First-principles data

Formula & Space group & Case & Theory & Remark & Result \\
\hline
YScInN3 & No. 44 & - & PET-OMat-S+D3(BJ) (machine-learned potential) & - & ΔE_f -1.28 eV/atom \\
Ba2SSe & R-3m & - & revPBE0 & - & theoretical smallest valence-to-conduction band gap at the same k-point 3.935 eV \\
Lu3Ag2Al & P-3m1 & on the lattice of Y3Ag2Al & PBEsol & - & ρλ product along [001] 18.60 10⁻¹⁶ Ω m² \\
CsAg2Br3 & No. 71 & - & r²SCAN & - & ΔE_f -1.09 eV/atom \\
Tl2SnZn2Te4 & No. 12 & - & HSE06 & - & ΔE_f -0.41 eV/atom \\
Hf3C2 & No. 160 & - & PET-OMAD-S (machine-learned potential) & - & volume per atom 14.7 Å^3/atom \\
Ba2Ag5BiS6 & No. 12 & - & BEEF-vdW & - & electron band mass 0.62 m0 \\
HfTeSe & No. 12 & - & r²SCAN+D3(BJ) & doubtful: the gap is so narrow that the bands may be crossed or inverted & theoretical band gap E_g 0.09 eV \\